DFT results

1. ZrS2, two-dimensional (2D) nanosheet, uniaxial Δa/a0 = +2%, with a the shortest lattice vector: DFT (PBE) IP 6.44 eV
2. GeSb2S4, two-dimensional (2D) nanosheet, strained -1% along both in-plane axes: vdW-DF-cx (remark: doubtful) IP 5.91 eV
3. Sb2Se2Te, two-dimensional (2D) nanosheet, strained -1.6% along both in-plane axes: DFT (PBEsol) (remark: doubtful) IP 5.23 eV
4. BiSbGa2Te6, two-dimensional (2D) nanosheet, strained +3% along both in-plane axes: DFT-LDA (remark: doubtful) IP 5.13 eV
5. AlCl3, two-dimensional (2D) nanosheet, strained -1% along both in-plane axes: HSE06@PBE IP 8.84 eV
6. CrOCl, two-dimensional (2D) nanosheet: DFT (PBEsol) IP 5.52 eV
7. HAlO2, two-dimensional (2D) nanosheet: DFT (PBE) IP 5.72 eV
8. GaSe, sheet: r2SCAN meta-GGA IP 6.04 eV